Simulation summary

* CaF2 (Fm-3m), Mo on Ca's site: DD-RSH-CAM (remark: this charge state isn't settled) dNN(Mo–F) at q = +1 2.08 Å, displacement of Mo from the lattice site in charge state +1 0.00 Å, dNN(Mo–F) at q = 0 2.16 Å, displacement of Mo from the lattice site in charge state 0 0.00 Å, dNN(Mo–F) at q = -1 2.08 Å, displacement of Mo from the lattice site in charge state -1 1.04 Å
* rhombohedral aluminum fluoride, Mo at the Al position: HSE dNN(Mo–F) at q = 0 2.01 Å, displacement of Mo from the lattice site in charge state 0 0.00 Å, dNN(Mo–F) at q = -1 2.07 Å, displacement of Mo from the lattice site in charge state -1 0.01 Å